* ordered Cd1.5Zn0.5SnO3 (space group C2, #5): DD-RSH-CAM calculated Eg 2.62 eV
* Fr2CuAgS4 (space group Amm2): SCAN (remark: doubtful: it includes the strain energy of another functional's geometry) formation energy per atom -0.61 eV atom⁻¹
* SrCu2SiSSe3 (space group P1, #1): r2SCAN+D4 calculated minimum direct band gap 1.454 eV
* Mo2CuC (space group P6_3/mmc, #194): r2SCAN+SOC formation energy per atom 0.13 eV atom⁻¹